Computed values

compound  symmetry  experimental value  method  result
beta-AgI  P63mc  refractive index 2.218 (hexagonal, at 589 nm, in the basal plane), refractive index 2.22 (iodyrite, single crystal, at 589 nm, along c)  r2SCAN+rVV10 shifted to the HSE06 gap  refractive index at 589 nm (E ⊥ c) 2.26; refractive index at 589 nm for light polarized along c 2.27
K2DyHoSe4  P2/m  -  r2SCAN+rVV10  energy offset between the first and second valence bands 0.00 eV
tetragonal SnPuInCl6  P42nm  -  r2SCAN+U  Sn 5s orbital occupancy per atom 1.9; band center ε_5s − E_VBM of occupied Sn states -5.20 eV; Sn 5p orbital occupancy per atom 1.2; Cl 3p orbital occupancy per atom 5.4; band center ε_3p − E_VBM of occupied Cl states -3.09 eV
trigonal AsSe  P-3m1  AsSe (amorphous): optical gap 1.55 eV (298 K, photon energy where absorption coefficient is about 8 cm-1, optical transmission)  hybrid DFT (HSE06)  calculated VBM–CBM gap 0.06 eV